DFT (PBEsol) predicts that the neutral copper vacancy (V<sub>Cu</sub>) (next to 2 Cu and 8 Zn) in triclinic Cu3 Mg1 Zn9 in P-1 (calculated in a cell of 26 atoms) has a near-Fermi-level density of states (DOS, window half-width ≈ 0.4 eV) of 0.262 states/eV per atom.